First-principles data

Crystal  Space group  Method  Remark  Result
FeCoPdNi  P2/m, no. 10  WC  -  N(E) within ~0.2 eV of E_F 0.910 states/eV per atom; Fermi-surface average of v_F 3.229 10⁵ m/s; degree of spin polarisation around E_F -68.17 %; maximum spin magnetic moment on a single atom 2.899 μ_B
V4AuAlSi2  P-6m2, no. 187  TPSS  -  N(E) within ~0.2 eV of E_F 0.789 states/eV per atom
Ti2Fe7  Fmmm, no. 69  r²SCAN  doubtful  N(E) within ~0.2 eV of E_F 0.636 states/eV per atom; degree of spin polarisation around E_F -25.36 %; maximum spin magnetic moment on a single atom 2.485 μ_B
HfTiVTe6  P3m1, no. 156  DFT-LDA  -  N(E) within ~0.2 eV of E_F 0.582 states/eV per atom; degree of spin polarisation around E_F 32.61 %; maximum spin magnetic moment on a single atom 1.187 μ_B